First-principles data

Q: What does MS-B86bl give for the (11-20) surface of NbMoN2 (P63/mmc) (7.2 Å film) (remark: doubtful: it includes the strain energy of another functional's geometry)?
A: The γ_surf is 2.66 J m⁻².

Task: estimate the PET-OMat-S (machine-learned potential) result for the (001) surface of AgAl (P21/m) (6.6 Å film).
Answer: γ_surf 0.74 J m⁻²

Task: estimate the PET-OMat-S (machine-learned potential) result for the (010) surface of orthorhombic TiCoP (Pnma) (5.3 Å thick layer).
Answer: γ_surf 2.37 J m⁻²

Q: What does DFT-r2SCAN give for the (110) surface of stetindite (CeSiO₄) (9.9 Å thick layer)?
A: The γ_surf is 1.06 J m⁻².

Q: What does DFT-HSE06 give for the (101) surface of tetragonal NiAu₂Zn₃ (P4/mmm) (8.6 Å thick layer) (remark: doubtful: it includes the strain energy of another functional's geometry)?
A: The γ_surf is 1.18 J m⁻².

Task: estimate the SevenNet-l3i5 (machine-learned potential) result for the (010) surface of orthorhombic MnNi₅ (Cmmm) (5.2 Å thick layer).
Answer: γ_surf 1.99 J m⁻²

Task: estimate the DFT-r2SCAN result for the (112̄0) surface of rhombohedral RhCo₂Al₄ (R3̄m) (10.2 Å thick layer).
Answer: γ_surf 2.01 J m⁻²

Q: What does DFT-PBEsol give for the (001) surface of orthorhombic MoCoGe (Pnma) (13.9 Å thick layer)?
A: The γ_surf is 2.63 J m⁻².

Q: What does SG4 give for the (010) surface of orthorhombic Ba₂IrO₃ (Immm) (4.0 Å thick layer) (remark: doubtful: it includes the strain energy of another functional's geometry)?
A: The γ_surf is 0.73 J m⁻².

Task: estimate the PET-OMat-S (machine-learned potential) result for the (101) surface of tetragonal NiFe (I4₁/amd) (12.5 Å thick layer).
Answer: γ_surf 2.55 J m⁻²

Q: What does SG4 give for the (311) surface of CaF2 (Fm-3m) (8.2 Å film) (remark: doubtful: it includes the strain energy of another functional's geometry)?
A: The γ_surf is 0.94 J m⁻².
In experiments on CaF2 (fluorite, Fm-3m), the surface energy is 0.45 J/m² (controlled cleavage).

Task: estimate the DFT-HSE06 result for the (001) surface of VB (Pnma) (4.3 Å film) (remark: doubtful: it includes the strain energy of another functional's geometry).
Answer: γ_surf 4.39 J m⁻²

Q: What does HISS give for the (11-20) surface of Na4CdAs2 (R-3m) (7.7 Å film) (remark: doubtful: it includes the strain energy of another functional's geometry)?
A: The γ_surf is 0.39 J m⁻².

Task: estimate the EAM (force field) result for the (110) surface of tetragonal Co₃Ni₂Al₅ (P4/mmm) (8.0 Å thick layer).
Answer: γ_surf 2.49 J m⁻²

Q: What does DFT-HSE06 give for the (010) surface of KTlCdSnTe4 (I222) (12.6 Å film)?
A: The γ_surf is 0.13 J m⁻².

Task: estimate the BEEF-vdW result for the (110) surface of Ca2Zn3Ge (Pmc21) (7.6 Å film) (remark: doubtful: it includes the strain energy of another functional's geometry).
Answer: γ_surf 0.98 J m⁻²

Q: What does MACE-MPA-0 (machine-learned potential) give for the (110) surface of Sc2TiRh3 (P4/mmm) (8.8 Å film)?
A: The γ_surf is 1.50 J m⁻².

Q: What does AM05 give for the (101̄1) surface of rhombohedral Cu₇In₆ (R3̄m) (8.9 Å thick layer) (remark: doubtful: it includes the strain energy of another functional's geometry)?
A: The γ_surf is 0.96 J m⁻².

Q: What does PET-MAD-S 1.6+D3(BJ) (machine-learned potential) give for the (101̄0) surface of trigonal Cs₂SnCl₆ (P3̄m1) (12.5 Å thick layer)?
A: The γ_surf is 0.20 J m⁻².

Task: estimate the DFT-HSE06 result for the (110) surface of Cs2KInCl6 (Fm-3m) (7.7 Å film).
Answer: γ_surf 0.15 J m⁻²

Q: What does DFT-PBEsol give for the (110) surface of Ti2MoAl (P4/mmm) (6.8 Å film)?
A: The γ_surf is 2.31 J m⁻².

Task: estimate the DFT-PBEsol result for the (100) surface of tetragonal Zr₃Se₂ (I4/mmm) (3.7 Å thick layer).
Answer: γ_surf 1.77 J m⁻²

Q: What does SG4 give for the (010) surface of monoclinic LaY₃S₆ (P2₁/m) (4.0 Å thick layer) (remark: doubtful: it includes the strain energy of another functional's geometry)?
A: The γ_surf is 0.53 J m⁻².

Q: What does DFT (LDA) give for the (010) surface of orthorhombic V₃W₂Mo₃ (Immm) (10.9 Å thick layer) (remark: doubtful: it includes the strain energy of another functional's geometry)?
A: The γ_surf is 3.44 J m⁻².